Simulation summary

Calculations on trigonal LaScCu2O4 (space group P-3m1) (cell parameters taken from YScCu2O4) with DFT-r2SCAN yield an average nearest-neighbor distance of 1.884 Å and an average distance from the La site to its 6 nearest neighbors of 2.317 Å.
With DFT-r2SCAN, we obtain for orthorhombic Hf2WTiSi4 (space group Pmm2) (cell parameters taken from Nb2WTiSi4) an average nearest-neighbor distance of 2.589 Å and an average distance from the Hf site to its 12 nearest neighbors of 2.863 Å.
With DFT-r2SCAN, we obtain for CaAl2S4 (space group I422) (on the lattice of SrAl2S4) an average nearest-neighbor distance of 2.393 Å and an average distance from the Ca site to its 8 nearest neighbors of 3.171 Å.
Calculations on Y2Se2Te (space group Immm) (on the lattice of Sc2Se2Te) with DFT-r2SCAN yield an average nearest-neighbor distance of 2.737 Å and an average distance from the Y site to its 6 nearest neighbors of 2.808 Å.
Calculations on SrZn2PtGe (space group I4mm) (on the lattice of SrMg2PtGe) with DFT-r2SCAN yield an average nearest-neighbor distance of 2.780 Å and an average distance from the Zn site to its 8 nearest neighbors of 2.929 Å.
With DFT-r2SCAN, we obtain for YTi2Rh3 (space group P4/mmm) (on the lattice of YHf2Rh3) an average nearest-neighbor distance of 2.768 Å and an average distance from the Ti site to its 8 nearest neighbors of 2.725 Å.
With DFT-r2SCAN, we obtain for rhombohedral BaSrAuGa (space group R3m) (cell parameters taken from BaSrIrGa) an average nearest-neighbor distance of 2.925 Å and an average distance from the Au site to its 3 nearest neighbors of 2.517 Å.
Calculations on rhombohedral Sr2PtCu (space group R3m) (cell parameters taken from Sr2NiCu) with DFT-PBEsol yield an average nearest-neighbor distance of 2.757 Å and an average distance from the Pt site to its 3 nearest neighbors of 2.398 Å.
Calculations on trigonal NaSrInF6 (space group P312) (cell parameters taken from NaSrGaF6) with DFT-HSE06 yield an average nearest-neighbor distance of 2.110 Å and an average distance from the In site to its 6 nearest neighbors of 2.059 Å.
With DFT-r2SCAN, we obtain for tetragonal SrCr2C2 (space group I4/mmm) (+1% biaxial strain in (001), no Poisson relaxation) an average nearest-neighbor distance of 2.256 Å, a minimum first-shell coordination distance d_min of Sr of 3.262 Å and a maximum distance from Sr to its first-shell neighbors of 3.713 Å.
With DFT-HSE06, we obtain for tetragonal Cu2CaGeTe4 (space group I-42m) (-2.4% biaxial strain in (100), no Poisson relaxation) an average nearest-neighbor distance of 2.632 Å, a minimum first-shell coordination distance d_min of Ge of 2.568 Å and a maximum distance from Ge to its first-shell neighbors of 2.568 Å.
With DFT-HSE06, we obtain for orthorhombic ScTiNO2 (space group I212121) (cell parameters taken from YTiNO2) an average nearest-neighbor distance of 2.042 Å and an average distance from the Sc site to its 5 nearest neighbors of 2.203 Å.
Calculations on tetragonal SrZrAu2 (space group P4/mmm) (cell parameters taken from SrZrPd2) with DFT-r2SCAN yield an average nearest-neighbor distance of 2.974 Å and an average distance from the Au site to its 5 nearest neighbors of 2.900 Å.
With DFT-r2SCAN, we obtain for tetragonal ordered AlP0.5Sb0.5 (space group P-4m2) (+2% biaxial strain in (110), no Poisson relaxation) an average nearest-neighbor distance of 2.511 Å, a minimum first-shell coordination distance d_min of P of 2.464 Å and a maximum distance from P to its first-shell neighbors of 2.464 Å.
With DFT-r2SCAN, we obtain for rhombohedral BaB2PbO6 (space group R-3) (+3% biaxial strain in (10-10), no Poisson relaxation) an average nearest-neighbor distance of 1.601 Å, a minimum first-shell coordination distance d_min of Ba of 2.756 Å and a maximum distance from Ba to its first-shell neighbors of 2.806 Å.
Calculations on rhombohedral SrLa2SnO6 (space group R-3) (-4.5% strain along [11-20], no Poisson relaxation) with DFT-r2SCAN yield an average nearest-neighbor distance of 2.134 Å, a minimum first-shell coordination distance d_min of Sr of 2.373 Å and a maximum distance from Sr to its first-shell neighbors of 2.430 Å.
Calculations on cubic TaNb2 (space group Fd-3m) with DFT-r2SCAN yield an average nearest-neighbor distance of 2.853 Å, a unit cell dimension a of 7.630 Å and an average nearest-neighbor distance around Nb (CN = 6) of 2.698 Å.
With DFT-r2SCAN, we obtain for cubic TiPd7 (space group Fm-3m) (+3% biaxial strain in (001), no Poisson relaxation) an average nearest-neighbor distance of 2.802 Å, a minimum first-shell coordination distance d_min of Ti of 2.802 Å and a maximum distance from Ti to its first-shell neighbors of 2.843 Å.
With DFT-HSE06, we obtain for rhombohedral MgIn2GeO6 (space group R-3) (cell parameters taken from MgLa2GeO6) an average nearest-neighbor distance of 1.995 Å and an average distance from the In site to its 3 nearest neighbors of 2.131 Å.
With DFT-r2SCAN, we obtain for γ-TeO2 (space group P212121) (+3% shear strain between [010] and [001]) an average nearest-neighbor distance of 1.875 Å, a minimum first-shell coordination distance d_min of O of 1.855 Å and a maximum distance from O to its first-shell neighbors of 2.083 Å.
Calculations on tetragonal CsScO2 (space group P4/nmm) (cell parameters taken from RbScO2) with DFT-r2SCAN yield an average nearest-neighbor distance of 2.182 Å and an average distance from the Cs site to its 5 nearest neighbors of 2.931 Å.
Calculations on beta-cristobalite SiO2 (space group I-42d) (applied [110]–[001] shear of +1.5%) with DFT-HSE06 yield an average nearest-neighbor distance of 1.609 Å, a minimum first-shell coordination distance d_min of Si of 1.609 Å and a maximum distance from Si to its first-shell neighbors of 1.610 Å.
With DFT-r2SCAN, we obtain for SnPbGe2Si8 (space group P1) (+2.4% biaxial strain in the (010) plane, other dimensions held) an average nearest-neighbor distance of 2.436 Å, a minimum first-shell coordination distance d_min of Ge of 2.437 Å and a maximum distance from Ge to its first-shell neighbors of 2.758 Å.
With r2SCAN+D3(BJ), we obtain for HfSSe (space group P3m1) (-4.5% biaxial strain in the (0001) plane, other dimensions held) an average nearest-neighbor distance of 2.540 Å, a minimum first-shell coordination distance d_min of Se of 2.624 Å and a maximum distance from Se to its first-shell neighbors of 2.624 Å.